Compound  Symmetry  Theory  Remark  E_form [eV per atom]
trigonal Ti3MoSe8  P-3m1  r2SCAN+rVV10  -  -1.1
Mg2Hf2Sc  I4/mmm  PBEsol  -  0.1
monoclinic Cr3Hf2Ta3C8  P2/m  PET-OMat-S (machine-learned potential)  -  -0.4
rhombohedral ZnGa2GeO6  R3  WC  doubtful: it includes the strain energy of another functional's geometry  -1.8
monoclinic Zr4N3  C2/m  r²SCAN  -  -1.7
orthorhombic GaB2P3  Imm2  RPA@r2SCAN  -  -0.4
monoclinic Ge2SeTe  P2_1/m  LDA  doubtful: it includes the strain energy of another functional's geometry  -0.1
tetragonal CsRb2RhO4  I-4m2  SCAN+rVV10  doubtful: it includes the strain energy of another functional's geometry  -1.3
hexagonal Re3Se2Te4  P-6m2  vdW-DF2  doubtful: it includes the strain energy of another functional's geometry  0.3
monoclinic Sr2SnH8  C2/m  optB88-vdW  doubtful: it includes the strain energy of another functional's geometry  -0.3
rhombohedral TaRh  R-3m  r2SCAN-L  doubtful: it includes the strain energy of another functional's geometry  -0.2
orthorhombic Cs4Cu2PBi  Amm2  LDA  -  -0.3
trigonal Ir2Co3Ag  P3m1  r²SCAN  -  0.1
orthorhombic La2Pt3Ag3  Amm2  MACE-MPA-0 (machine-learned potential)  -  -0.6
hexagonal ScMnGe  P-62m  AM05  -  -0.6
rhombohedral Nb2CSe2  R-3m  r2SCAN+D3(BJ)  -  -0.9